DFT results

Task: estimate the GGA-PBEsol result for neutral Cu_{i} in TeSe (space group P3221, trigonal) (24-atom simulation cell).
Answer: calculated energy separation between the highest filled and lowest empty states 0.000 eV

Task: estimate the GGA-PBEsol result for Na4O12IBr3 (space group R3, rhombohedral).
Answer: mass density 3.578 g/cc, nearest-neighbor distance averaged over all atoms 1.851 Å, a 9.514 Å, cell length c 11.55 Å, mean separation ⟨d⟩ between bromine and its 3 closest neighbors 1.684 Å and mean separation ⟨d⟩ between iodine and its 3 closest neighbors 1.824 Å

Task: estimate the r²SCAN result for AlGaP2 (space group P3m1, trigonal).
Answer: a 3.855 Å and cell length c 6.349 Å

Task: estimate the PET-MAD-S 1.6 (machine-learned potential) result for CdSr3F8 (space group Pm-3m, cubic).
Answer: average volume per atom 15.4 Å3/atom

Task: estimate the HSE result for Ga2PN (space group P3m1, trigonal).
Answer: calculated band gap 0.00 eV

Q: What does PET-OMAD-S (machine-learned potential) give for neutral Vac_{Te} (site 1 of 5) in a sheet of Ge2Sb4Se3Te5 (28-atom cell, μ_i = μ_i(pure element))?
A: The E_f is 1.24 eV.

Task: estimate the revPBE result for the (10-10) surface of sudburyite (palladium monoantimonide) (10.5 Å thick film) (remark: doubtful: it includes the strain energy of another functional's geometry).
Answer: E_surf 0.65 J/m^2

Q: What does GGA-PBEsol give for the (110) surface of zinc-blende mercury(II) selenide (space group F-43m, cubic) (8.8 Å thick film)?
A: The nearest-neighbor distance averaged over all atoms is 2.593 Å, the z_max − z_min of the slab's atomic positions is 6.952 Å and the minimum distance between any two atoms is 2.591 Å.

Task: estimate the r²SCAN+rVV10 result for Al_{Mg} (site 2 of 2) in Zn5Mg2O7 (space group R3m, rhombohedral) (1/6 substitution).
Answer: calculated largest spacing between adjacent energy levels near the Fermi level 1.024 eV and calculated energy separation between the highest filled and lowest empty states 0.000 eV

Q: What does GGA-PBEsol give for neutral Vac_{Cu} in chalcopyrite CGSe (32-atom simulation cell)?
A: The average outward breathing displacement of the defect's nearest neighbours is -0.134 Å and the maximum change in position of a host atom is 0.140 Å.

Task: estimate the GGA-PBEsol result for the (001) surface of rutile magnesium difluoride (4.6 Å thick film).
Answer: nearest-neighbor distance averaged over all atoms 1.899 Å, z_max − z_min of the slab's atomic positions 3.084 Å and minimum distance between any two atoms 1.880 Å

Q: What does PBE0 give for neutral Vac_{Si} (site 2 of 3) in PbSiC2 (space group P3m1, trigonal) (36-atom simulation cell)?
A: The calculated largest spacing between adjacent energy levels near the Fermi level is 0.421 eV, the calculated energy separation between the highest filled and lowest empty states is 0.000 eV, the M_tot per cell is 0.000 Bohr magnetons and the largest atomic spin magnetic moment is 0.006 Bohr magnetons.

Q: What does optB88-vdW give for YScO3 (space group C2/m, monoclinic)?
A: The ΔH_f is -3.89 eV per atom.

Q: What does LDA give for a 2D sheet of plumbous oxide (PbO) (space group P4/nmm, tetragonal) (2 ML)?
A: The EA is 2.86 eV.

Task: estimate the GGA-PBE result for a (11-20) slab of TaVC2 (thickness ≈ 9 Å, indexed as {110} in the underlying cubic cell).
Answer: workfunction 4.12 eV

Q: What does GGA-PBEsol give for VTiHf2O8 (space group P-1, triclinic)?
A: The largest atomic spin magnetic moment is 0.748 Bohr magnetons and the formation energy referenced to the C2/m phases of Ti3VO8 and Hf3VO8 is 4.420 meV per atom.

Experiment gives CaF2 (Fm-3m) a formation enthalpy of -1220 kJ/mol (298 K).
Task: estimate the LDA result for fluorite calcium difluoride (remark: doubtful: it includes the strain energy of another functional's geometry).
Answer: ΔH_f -4.19 eV per atom

Q: What does PET-OMat-S+D3(BJ) (machine-learned potential) give for Ga2In3AlSe4S2 (space group Cm, monoclinic)?
A: The ΔH_f is -0.58 eV per atom.

Q: What does PBE+D3(BJ) give for S substituting for Se (next to 2 Mo and 1 W) in NbW2MoSe8 (space group Pmm2) (1 in 16)?
A: The a is 3.310 Å, the b-axis length is 12.61 Å, the cell length c is 5.733 Å, the average bond length at the dopant site (3 nearest neighbors) is 2.410 Å and the relative change in volume per atom is -0.736 %.

Task: estimate the GGA-PBE result for the (10-10) surface of ZrMgN2 (space group R-3m, rhombohedral) (4.7 Å thick film).
Answer: ionization potential (IP) 3.57 eV

Task: estimate the PBEsol+D3 result for Al2Ga2As3P (space group Pm, monoclinic) (remark: doubtful: it includes the strain energy of another functional's geometry).
Answer: formation energy referenced to the Pmn21 phases of GaAlAs2 and GaAlP2 2.110 meV per atom

Task: estimate the GGA-PBEsol result for the (10-10) surface of delta-SnAu (space group P63/mmc, hexagonal) (3.8 Å thick film).
Answer: workfunction 4.39 eV

Q: What does GGA-PBE give for neutral O_{i} in CuBaB2O5 (space group C2, monoclinic) (27-atom cell, μ_i = μ_i(pure element)) (remark: doubtful)?
A: The E_f is 0.96 eV.

Task: estimate the LDA result for neutral Bi_{Sb} in a sheet of Bi4Sb2Te9 (30-atom simulation cell).
Answer: ionization potential (IP) 5.42 eV

Task: estimate the GGA-PBEsol result for a neutral Li interstitial in Al3InP4 (space group P-43m) (32-atom cell).
Answer: maximum change in position of a host atom 0.087 Å

Q: What does GGA-PBE give for a (100) slab of PtMo (thickness ≈ 11 Å, indexed as {0001} in the underlying hexagonal cell, Co substituted for the outermost Mo)?
A: The DOS within ~0.2 eV of E_F is 1.061 states/eV per atom, the spin polarization ratio near the Fermi energy is -26.52 % and the largest atomic spin magnetic moment is 1.933 Bohr magnetons.

Task: estimate the WC result for the (110) surface of molybdenum (Mo) (space group Im-3m, cubic) (6.6 Å thick film).
Answer: DOS within ~0.2 eV of E_F 1.020 states/eV per atom

Q: What does GGA-PBE give for the (11-20) surface of AlInAsSb (space group R3m, rhombohedral) (6.6 Å thick film)?
A: The ionization potential (IP) is 4.95 eV.

Task: estimate the r²SCAN result for Li3NaH4 (space group Pm-3m, cubic).
Answer: electron effective mass 0.40 m0

Task: estimate the GGA-PBEsol result for the (110) surface of Al2NiCo (space group P4/mmm, tetragonal) (8.0 Å thick film).
Answer: workfunction 4.87 eV

Q: What does Stillinger-Weber (force field) give for ZnHg2S2Se (space group P1)?
A: The average volume per atom is 24.3 Å3/atom.

Task: estimate the HSE result for neutral Te_{Sb} (site 1 of 3) in a sheet of BiSb3Te6 (20-atom simulation cell) (remark: doubtful).
Answer: M_tot per cell 0.000 Bohr magnetons and largest atomic spin magnetic moment 0.000 Bohr magnetons